At the r2SCAN meta-GGA level, Cu₄TiS₄ (I-42m) shows a mean linear thermal expansion (100 K) of 7.4 ppm/K, a mean linear thermal expansion (200 K) of 11.5 ppm/K, a mean linear thermal expansion (300 K) of 12.8 ppm/K, a mean linear thermal expansion (400 K) of 13.4 ppm/K, a mean linear thermal expansion (500 K) of 13.7 ppm/K and a mean linear thermal expansion (700 K) of 13.9 ppm/K.